{"compound": "amorphous ternary oxide containing indium and zinc in a mole ratio of 1 to 3", "system": "O atom (bonded to 1 In and 3 Zn; 3.00 Å from the defect) at interstitial H (charge +1; as a hydroxyl; nearest metals Zn at 2.3 Å, Zn at 2.4 Å, Zn at 2.4 Å, Zn at 2.6 Å and Zn at 2.6 Å)", "method": "HSE06 on r2SCAN geometries", "remark": "such values missed their lab check; a learned potential made the glass", "¹⁷O quadrupolar coupling constant C_Q [MHz]": 1.41}
{"compound": "amorphous InGaZnO_x (In/Ga/Zn molar ratio 1/1/4)", "system": "O atom (neighbours Zn at 1.88 Å (which has 4 O), Zn at 1.92 Å (4 O), In at 2.27 Å (6 O), Zn at 2.47 Å (4 O); 2.57 Å from the defect) at an O vacancy holding one H (charge -1; as H on metal; the missing O was bonded to 4 Zn; nearest metals Zn at 1.1 Å, Zn at 1.6 Å, Zn at 2.2 Å, Zn at 3.2 Å and Zn at 3.3 Å)", "method": "LAK on r2SCAN geometries", "remark": "such values missed their lab check; a learned potential made the glass; metals trap two of the electrons, and in HSE06 such forms are almost never as stable as charge +1; includes a lasting rearrangement of the glass", "¹⁷O quadrupolar coupling constant C_Q [MHz]": -1.06, "quadrupolar asymmetry parameter ηQ": 0.41}
{"compound": "amorphous InGaZnO4", "system": "O atom (bonded to 2 Ga and 1 Zn; 3.03 Å from the defect) at an O vacancy holding one H (charge -1; as H on metal; the missing O was bonded to 1 In, 1 Ga and 1 Zn; nearest metals In at 1.6 Å, Ga at 1.7 Å, Zn at 2.5 Å, Zn at 2.7 Å and Ga at 3.7 Å)", "method": "r2SCAN meta-GGA", "remark": "such values missed their lab check; a learned potential made the glass; metals trap two of the electrons, and in HSE06 such forms are almost never as stable as charge +1", "¹⁷O quadrupolar coupling constant C_Q [MHz]": 4.71, "quadrupolar asymmetry parameter ηQ": 0.47}
{"compound": "amorphous ternary oxide containing indium and zinc in a mole ratio of 1 to 5", "system": "O atom (bonded to 3 In and 2 Zn; to 2 In and 2 Zn without the defect; 2.45 Å from the defect) at interstitial H (charge -1; as H on metal; nearest metals Zn at 1.7 Å, Zn at 1.9 Å, In at 2.5 Å, Zn at 2.6 Å and Zn at 2.7 Å)", "method": "r2SCAN meta-GGA", "remark": "such values missed their lab check; a learned potential made the glass; usually not the lowest form at this charge; the sign means little, as η is near 1", "¹⁷O quadrupolar coupling constant C_Q [MHz]": 2.46, "quadrupolar asymmetry parameter ηQ": 0.91}
{"compound": "amorphous In-Ga-Zn oxide (In:Ga:Zn = 4:1:1)", "system": "O atom (bonded to 1 In, 2 Ga and 1 Zn; 3.60 Å from the defect) at an O vacancy holding one H (charge +1; as H on metal; the missing O was bonded to 2 In and 1 Ga; nearest metals In at 2.0 Å, In at 2.2 Å, Ga at 2.9 Å, In at 3.3 Å and In at 3.9 Å)", "method": "HSE06 on r2SCAN geometries", "remark": "such values missed their lab check; a learned potential made the glass; includes a lasting rearrangement of the glass", "¹⁷O quadrupolar coupling constant C_Q [MHz]": 4.82}
{"compound": "amorphous In-Ga-Zn oxide (In:Ga:Zn = 1:1:2)", "system": "O atom (of a hydroxyl; neighbours Ga at 1.88 Å (which has 4 O), Zn at 1.99 Å (3 O); H at 0.983 Å; 0.98 Å from the defect) at an O vacancy holding two H (charge +2; as one H on metal and a hydroxyl; the missing O was bonded to 2 In and 2 Zn; nearest metals Zn at 1.8 Å, In at 2.1 Å, In at 2.4 Å, Zn at 3.0 Å and Ga at 3.4 Å)", "method": "LAK on r2SCAN geometries", "remark": "such values missed their lab check; a learned potential made the glass; the sign means little, as η is near 1", "¹⁷O quadrupolar coupling constant C_Q [MHz]": -5.43, "quadrupolar asymmetry parameter ηQ": 0.98}
{"compound": "amorphous InGaZnO_x (In/Ga/Zn molar ratio 2/1/2)", "system": "O atom (bonded to 2 In and 1 Zn; 3.64 Å from the defect) at an O vacancy holding two H (charge 0; as two H on metals; the missing O was bonded to 3 In and 1 Ga; nearest metals Ga at 1.9 Å, In at 2.3 Å, In at 2.6 Å, In at 2.6 Å and Ga at 3.3 Å)", "method": "r2SCAN meta-GGA", "remark": "such values missed their lab check; a learned potential made the glass", "¹⁷O quadrupolar coupling constant C_Q [MHz]": 5.35, "quadrupolar asymmetry parameter ηQ": 0.33}
{"compound": "amorphous InGaZnO_x (In/Ga/Zn molar ratio 2/1/1)", "system": "O atom (bonded to 2 In and 2 Zn; 3.00 Å from the defect) at interstitial H (charge -1; as a hydroxyl; nearest metals Zn at 2.1 Å, Zn at 2.3 Å, Ga at 2.3 Å, In at 2.7 Å and In at 3.0 Å)", "method": "LAK on r2SCAN geometries", "remark": "such values missed their lab check; a learned potential made the glass; it may ionize in a larger cell; metals trap two of the electrons, and in HSE06 such forms are almost never as stable as charge +1", "¹⁷O quadrupolar coupling constant C_Q [MHz]": -2.47}
{"compound": "amorphous InGaZnO_x (In/Ga/Zn molar ratio 5/1/6)", "system": "O atom (bonded to 1 In and 3 Zn; 2.99 Å from the defect) at an O vacancy holding one H (charge -1; as H on metal; the missing O was bonded to 1 In, 1 Ga and 2 Zn; nearest metals Zn at 2.0 Å, In at 2.1 Å, Zn at 2.3 Å, Ga at 2.4 Å and Zn at 2.9 Å)", "method": "r2SCAN meta-GGA", "remark": "such values missed their lab check; a learned potential made the glass; it may ionize in a larger cell; metals trap two of the electrons, and in HSE06 such forms are almost never as stable as charge +1", "¹⁷O quadrupolar coupling constant C_Q [MHz]": 3.95, "quadrupolar asymmetry parameter ηQ": 0.46}
{"compound": "amorphous InGaZnO_x (In/Ga/Zn molar ratio 10/1/1)", "system": "O atom (bonded to 4 In; 2.75 Å from the defect) at interstitial H (charge -1; as a hydroxyl; nearest metals Ga at 2.4 Å, In at 2.8 Å, In at 3.0 Å, In at 3.1 Å and In at 3.1 Å)", "method": "r2SCAN meta-GGA", "remark": "such values missed their lab check; a learned potential made the glass; metals trap two of the electrons, and in HSE06 such forms are almost never as stable as charge +1; includes a lasting rearrangement of the glass; the sign means little, as η is near 1", "¹⁷O quadrupolar coupling constant C_Q [MHz]": -2.02, "quadrupolar asymmetry parameter ηQ": 0.92}
{"compound": "amorphous ternary oxide containing gallium and zinc in a mole ratio of 5 to 1", "system": "O atom (bonded to 3 Ga at 1.86 to 1.93 Å) (the 2nd highest in coupling of 3 such), defect-free quenched configuration #1", "method": "r2SCAN with semicore states", "remark": "such values missed their lab check; a learned potential made the glass", "¹⁷O quadrupolar coupling constant C_Q [MHz]": 6.19}
{"compound": "amorphous ternary oxide containing indium and zinc in a mole ratio of 5 to 1", "system": "O atom (bonded to 3 In and 1 Zn at 1.99 to 2.23 Å), defect-free quenched configuration #2", "method": "r2SCAN meta-GGA", "remark": "such values missed their lab check; a learned potential made the glass", "¹⁷O quadrupolar coupling constant C_Q [MHz]": 2.45, "quadrupolar asymmetry parameter ηQ": 0.40}
{"compound": "amorphous InGaZnO_x (In/Ga/Zn molar ratio 4/2/3)", "system": "O atom (bonded to 4 In; to 3 In without the defect; 3.28 Å from the defect) at an O vacancy (charge 0; the missing O was bonded to 3 In; nearest metals In at 1.6 Å, In at 2.0 Å, In at 2.2 Å, Ga at 3.0 Å and Zn at 3.2 Å)", "method": "LAK on r2SCAN geometries", "remark": "such values missed their lab check; a learned potential made the glass", "¹⁷O quadrupolar coupling constant C_Q [MHz]": 2.08}
{"compound": "amorphous ternary oxide containing indium and zinc in a mole ratio of 1 to 1", "system": "O atom (bonded to 3 In and 1 Zn; 2.92 Å from the defect) at an O vacancy holding one H (charge -1; as H on metal; the missing O was bonded to 3 In and 1 Zn; nearest metals In at 1.7 Å, In at 2.3 Å, In at 2.5 Å, In at 2.5 Å and Zn at 3.5 Å)", "method": "r2SCAN meta-GGA", "remark": "such values missed their lab check; a learned potential made the glass; it may ionize in a larger cell; metals trap two of the electrons, and in HSE06 such forms are almost never as stable as charge +1; the sign means little, as η is near 1", "¹⁷O quadrupolar coupling constant C_Q [MHz]": -2.68, "quadrupolar asymmetry parameter ηQ": 0.98}
{"compound": "amorphous ternary oxide containing gallium and zinc in a mole ratio of 1 to 5", "system": "O atom (bonded to 1 Ga and 3 Zn; 3.13 Å from the defect) at interstitial H (charge -1; as a hydroxyl; nearest metals Zn at 2.5 Å, Zn at 2.5 Å, Zn at 2.6 Å, Zn at 2.6 Å and Zn at 3.1 Å)", "method": "HSE06 on r2SCAN geometries", "remark": "such values missed their lab check; a learned potential made the glass; metals trap two of the electrons, and in HSE06 such forms are almost never as stable as charge +1; includes a lasting rearrangement of the glass", "¹⁷O quadrupolar coupling constant C_Q [MHz]": -2.70}
{"compound": "amorphous Ga2O3", "system": "O atom (bonded to 3 Ga at 1.88 to 1.98 Å), defect-free quenched configuration #4", "method": "HSE06 on r2SCAN geometries", "remark": "such values missed their lab check; a learned potential made the glass", "¹⁷O quadrupolar coupling constant C_Q [MHz]": 6.90}
{"compound": "amorphous InGaZnO_x (In/Ga/Zn molar ratio 5/1/3)", "system": "O atom (bonded to 1 In and 3 Zn; 3.05 Å from the defect) at an O vacancy holding one H (charge +1; as H on metal; the missing O was bonded to 2 In, 1 Ga and 1 Zn; nearest metals Ga at 2.0 Å, In at 2.3 Å, In at 2.5 Å, Zn at 2.5 Å and In at 3.4 Å)", "method": "r2SCAN meta-GGA", "remark": "such values missed their lab check; a learned potential made the glass", "¹⁷O quadrupolar coupling constant C_Q [MHz]": 1.45, "quadrupolar asymmetry parameter ηQ": 0.80}
{"compound": "amorphous ternary oxide containing indium and zinc in a mole ratio of 1 to 2", "system": "O atom (bonded to 1 In and 3 Zn at 1.94 to 2.22 Å), defect-free quenched configuration #2", "method": "r2SCAN meta-GGA", "remark": "such values missed their lab check; a learned potential made the glass", "¹⁷O quadrupolar coupling constant C_Q [MHz]": 1.81, "quadrupolar asymmetry parameter ηQ": 0.77}
{"compound": "amorphous InGaZnO_x (In/Ga/Zn molar ratio 1/3/6)", "system": "O atom (bonded to 2 In, 1 Ga and 1 Zn; 2.65 Å from the defect) at an O vacancy holding one H (charge -1; as H on metal; the missing O was bonded to 2 In, 1 Ga and 1 Zn; nearest metals In at 2.0 Å, Zn at 2.0 Å, Ga at 2.5 Å, In at 2.6 Å and Zn at 3.1 Å)", "method": "r2SCAN meta-GGA", "remark": "such values missed their lab check; a learned potential made the glass; the structure isn't a minimum in HSE06; metals trap two of the electrons, and in HSE06 such forms are almost never as stable as charge +1; includes a lasting rearrangement of the glass", "¹⁷O quadrupolar coupling constant C_Q [MHz]": 1.63, "quadrupolar asymmetry parameter ηQ": 0.45}
{"compound": "amorphous Ga-Zn oxide (Ga:Zn = 2:1)", "system": "O atom (bonded to 4 Ga; 3.69 Å from the defect) at an O vacancy (charge +2; the missing O was bonded to 3 Ga; nearest metals Ga at 2.0 Å, Ga at 2.2 Å, Ga at 2.4 Å, Zn at 3.1 Å and Ga at 3.1 Å)", "method": "HSE06 on r2SCAN geometries", "remark": "such values missed their lab check; a learned potential made the glass", "¹⁷O quadrupolar coupling constant C_Q [MHz]": 3.05}
{"compound": "amorphous InGaZnO_x (In/Ga/Zn molar ratio 3/1/2)", "system": "O atom (neighbours Ga at 1.87 Å (which has 3 O), In at 2.06 Å (5 O), In at 2.15 Å (6 O); 3.54 Å from the defect) at an O vacancy holding one H (charge -1; as H on metal; the missing O was bonded to 2 In, 1 Ga and 1 Zn; nearest metals Ga at 1.9 Å, Zn at 1.9 Å, In at 2.1 Å, In at 2.3 Å and In at 3.7 Å)", "method": "r2SCAN meta-GGA", "remark": "such values missed their lab check; a learned potential made the glass; metals trap two of the electrons, and in HSE06 such forms are almost never as stable as charge +1", "¹⁷O quadrupolar coupling constant C_Q [MHz]": 5.36, "quadrupolar asymmetry parameter ηQ": 0.37}
{"compound": "amorphous ternary oxide containing indium and gallium in a mole ratio of 1 to 1", "system": "O atom (bonded to 2 In and 1 Ga; 3.29 Å from the defect) at an O vacancy (charge 0; the missing O was bonded to 3 In; nearest metals In at 1.8 Å, In at 2.0 Å, In at 2.0 Å, Ga at 3.2 Å and In at 3.6 Å)", "method": "HSE06 on r2SCAN geometries", "remark": "such values missed their lab check; a learned potential made the glass", "¹⁷O quadrupolar coupling constant C_Q [MHz]": 3.91}
{"compound": "amorphous InGaZnO_x (In/Ga/Zn molar ratio 3/1/1)", "system": "O atom (bonded to 3 In at 2.12 to 2.15 Å), defect-free quenched configuration #3", "method": "LAK on r2SCAN geometries", "remark": "such values missed their lab check; a learned potential made the glass", "¹⁷O quadrupolar coupling constant C_Q [MHz]": 4.25}
{"compound": "amorphous ternary oxide containing gallium and zinc in a mole ratio of 1 to 1", "system": "O atom (bonded to 2 Ga and 2 Zn; 2.74 Å from the defect) at interstitial H (charge -1; as a hydroxyl; nearest metals Ga at 2.4 Å, Ga at 2.5 Å, Zn at 2.5 Å, Ga at 2.7 Å and Ga at 2.9 Å)", "method": "LAK on r2SCAN geometries", "remark": "such values missed their lab check; a learned potential made the glass; metals trap two of the electrons, and in HSE06 such forms are almost never as stable as charge +1; includes a lasting rearrangement of the glass", "¹⁷O quadrupolar coupling constant C_Q [MHz]": -2.72}
{"compound": "amorphous InGaZnO_x (In/Ga/Zn molar ratio 1/4/1)", "system": "O atom (bonded to 3 Ga at 1.85 to 1.94 Å), defect-free quenched configuration #2", "method": "r2SCAN with semicore states", "remark": "such values missed their lab check; a learned potential made the glass", "¹⁷O quadrupolar coupling constant C_Q [MHz]": 5.58}
{"compound": "amorphous InGaZnO_x (In/Ga/Zn molar ratio 1/3/2)", "system": "O atom (bonded to 2 Ga and 1 Zn; 2.35 Å from the defect) at interstitial H (charge +1; as a hydroxyl; nearest metals Ga at 2.4 Å, Zn at 2.5 Å, Zn at 2.8 Å, Zn at 2.9 Å and Zn at 2.9 Å)", "method": "r2SCAN meta-GGA", "remark": "such values missed their lab check; a learned potential made the glass", "¹⁷O quadrupolar coupling constant C_Q [MHz]": 4.31, "quadrupolar asymmetry parameter ηQ": 0.81}